Calculated properties

Compound  Symmetry  Case  Functional  Remark  Result
vapor-phase oxidative addition (OA) step Pt(CH3)2(CO) + H2O → PtH(CH3)2(OH)(CO)  -  -  r²SCAN-D4//ωB97X-D3(BJ)  the same calculation in ωB97M-V missed its lab check on transition metals' reaction enthalpies; a species has a lower, rearranged form  298 K reaction enthalpy 31.9 kJ mol⁻¹
monoclinic zirconia  #14  Cl_O–V_O, charge 0, spin 1/2, on the O site with 3 Zr at a mean 2.09 Å and the O site with 3 Zr at a mean 2.09 Å, about C1 symmetry, nucleus: Zr with 5 O at 2.11 to 2.34 Å and 1 Cl at 2.42 Å, with the most spin  HSE  hardly checked against measurements for such a metal; much of the isotropic part may be the PAW potential's error; the isotropic part is numerically unsure by about 3 MHz; the orbital term is left out, and may be large; the isotropic part lacks core polarization  zirconium-91 principal hyperfine coupling (smallest in magnitude) 23.1 MHz; intermediate-magnitude principal value of the ⁹¹Zr hyperfine tensor 38.5 MHz; ⁹¹Zr principal hyperfine coupling constant of largest magnitude 67.9 MHz
bare Co(0001)  -  W atom (in F4W; bonded to 4 F, and to Co of the surface) of the adsorbed product of the step WF5* → WF4* + F* (earlier: WF6 dissociates at its bond to F), coverage 1.19 per nm²  r²SCAN+rVV10  the product may have lower forms  shortest W-F bond distance 1.85 angstrom; longest W–F bond 1.91 angstrom; bond length between adsorbate W and surface Co 2.21 angstrom; z coordinate relative to the highest non-hydrogen atom of the slab without adsorbate 2.2 angstrom
hydroxylated (-111) surface of monoclinic HfO2 with 2.3 terminal and 2.3 bridging OH groups per nm²  -  C atom (bonded to O and 3 C; one of 4 alike) of intact adsorbed Hf(OtBu)4, adsorbate coverage of 0.57 per nm²  HSE06 ΔSCF on r²SCAN+rVV10 geometries  its lab check passed, but had no case like this  C 1s core-level binding energy (CLBE, from the surface's pre-adsorption vacuum level, aligned to one measured peak) 291.51 eV
cubic boron nitride (BN)  #216  C_B–H_i, charge +1, spin 1/2, about C3v symmetry, nucleus: N with 4 B at 1.53 to 1.57 Å, 3.69 Å from the atom with the most spin, mean of 3 alike  HSE  -  ¹⁴N A-tensor eigenvalue of smallest magnitude 2.83 MHz; ¹⁴N A-tensor eigenvalue of intermediate magnitude 2.85 MHz; principal ¹⁴N hyperfine coupling constant of largest magnitude 4.28 MHz; core spin-polarisation contribution to the ¹⁴N Fermi contact term -0.34 MHz
alpha-alumina  #167  C_O–Zn_Al, -1 charge state, S = 1, near-C1 symmetry  DD-PBE0 on HSE06 geometries  such values missed their lab check; not corrected for spin contamination  D_SS 20831 MHz; unsigned ZFS E value (electron spin dipolar term only) 192 MHz
gaseous PCl5  -  name: phosphorus pentachloride  G0W0@ωB97X-D3(BJ)//ωB97X-D3(BJ)  not checked against measurements  E_B of occupied level 10 (numbered from the HOMO, degenerate levels grouped) 20.3 eV; E_B of occupied level 11 (numbered from the HOMO, degenerate levels grouped) 24.8 eV; E_B of occupied level 12 (numbered from the HOMO, degenerate levels grouped) 25.5 eV; E_B of occupied level 13 (numbered from the HOMO, degenerate levels grouped) 26.6 eV; E_B of occupied level 14 (numbered from the HOMO, degenerate levels grouped) 28.8 eV
galena (PbS)  Fm-3m  Sn on S's site, with the pure elements as reservoirs  rev-vdW-DF2 with HSE06 band edges  a lower state may be missing; not checked against measurements  ΔH_f (E_F = E_VBM + E_g/2) 2.97 eV; lowest-formation-energy charge state at midgap -2 e
ordered Hf0.5Zr0.5O2  #2  Rh_Hf defect, atomically ordered alloy, growth limit most favourable to defect formation, rhodium and hafnium chemical potentials of -0.32 and -8.85 eV, respectively, measured from the elements  r²SCAN with HSE06 band edges  not checked against measurements  formation energy at the VBM for charge state -4 17.14 eV; ΔH_f (E_F = E_VBM + E_g/2) 1.00 eV
anatase (titanium dioxide)  -  Y_Ti defect, spin-polarized, total moment 1 μB at charge state 0 and 0 μB at charge state -1  HISS  the same atoms are lower as another defect  configuration-coordinate difference ΔQ between the q = 0 and q = -1 equilibrium geometries 3.10 amu^½ Å; maximum ionic displacement between the 0 and -1 charge states 0.26 angstrom
gas-phase reaction Ru(cymene) + C6H5OH → RuH(OC6H5)(cymene)  -  second reactant: a molecular model of a phenolic hydroxyl; surface modeled: an oxidised carbon mask, or a resist; cymene: p-cymene  ωB97X-D3(BJ)  -  length of the hydrogen–oxygen bond that reacts in the second reactant 0.96 angstrom; Mayer bond order of the reacting H-O bond in the second reactant 0.96
amorphous InGaO_x (In/Ga = 1/1)  -  O atom (bonded to 2 In and 1 Ga; 3.32 Å from the defect) at an O vacancy holding one H (charge +1; as H on metal; the missing O was bonded to 1 In and 2 Ga; nearest metals Ga at 1.6 Å, In at 2.1 Å, Ga at 2.1 Å, In at 3.5 Å and Ga at 3.7 Å)  r²SCAN  such values missed their lab check; a learned potential made the glass  electric quadrupole coupling constant C_Q of the O-17 nucleus 5.11 MHz; quadrupolar asymmetry parameter η_Q 0.04
isolated chromium atom adsorbed on the graphene basal plane  -  -  r²SCAN+rVV10  this method missed its lab check on metal adatoms  E_ads (vs. isolated atom, negative = bound) -0.412 eV
amorphous Ga-Zn oxide (Ga:Zn = 5:1)  -  O atom (bonded to 3 Ga; 2.90 Å from the defect) at an O vacancy holding one H (charge -1; as H on metal; the missing O was bonded to 3 Ga; nearest metals Ga at 1.8 Å, Ga at 1.8 Å, Ga at 1.9 Å, Zn at 3.6 Å and Ga at 3.6 Å)  r²SCAN  not checked against measurements; a learned potential made the glass; metals trap two of the electrons; without the cell's charged background, about 0.2 eV higher per unit of positive charge; with the core hole its sign may differ  initial-state contribution to the O 1s binding energy shift from the average over O atoms in the defect-free film 0.12 eV; initial-state O 1s core-level shift (CLS) from the same atom's binding energy in the pristine structure -0.26 eV
single Hf adatom at an A step (with a square microfacet) of Re(0001)  -  -  GGA-PBEsol  the same calculation in r2SCAN+rVV10 missed its lab check on barriers  energy barrier for adatom hops across the upper terrace 0.133 eV; ledge diffusion barrier, hopping at the foot of the step 0.240 eV; step-descent barrier by hopping, from the upper step edge 0.911 eV; E_ES (hopping), descent saddle relative to terrace saddle 0.884 eV; step-descent barrier by exchange, from the upper step edge 0.860 eV; ΔE_ES for the exchange mechanism, E_TS(descent) − E_TS(terrace) 0.834 eV
InAs (F-43m) with Sn on 3.12% of the As sites (5.6×10²⁰ cm⁻³)  -  periodic array of neutral dopants, at the undoped r2SCAN+rVV10 lattice, no spin-orbit coupling  HSE06 on r²SCAN geometries  not checked against measurements  ΔE_VBM (doped minus undoped, host cores aligned) 0.217 eV; retained spectral weight at the valence band maximum (VBM) 80 %; Sn share of the VB edge 12 %; change in CBM energy due to doping, with the host atom cores as reference 0.097 eV; fraction of spectral weight preserved at the conduction band edge 97 %; Sn contribution to the conduction band minimum 1.2 %